Formula & System & Theory & Remark & Result \\
\hline
bare non-crystalline InGaZnO4 & surface Ga atom (bonded to 4 O, and to N of the adsorbate; 1.7 Å below the adsorbate-free surface's top heavy atom) beside intact adsorbed HfCp(NMe2)3, surface coverage 0.86 nm⁻² & r2SCAN ΔSCF on r2SCAN+rVV10 geometries & its lab check passed, but had no case like this; one small patch, and a learned potential made the glass; its calibration, in a metal, may not carry over & EB(Ga 2p3/2) (adsorbate-free surface E_vac = 0, calibrated to one experimental line) 1122.82 eV \\
SiHMe3 adsorbed on β-Si3N4(0001) with 6.0 NH2 and 6.0 NH per nm² & adsorbed without dissociation, 0.67/nm² & RPBE-D3//r2SCAN+rVV10 & not checked against measurements & adsorption energy, defined as E(adsorbate/surface) − E(surface) − E(free adsorbate) -0.45 eV \\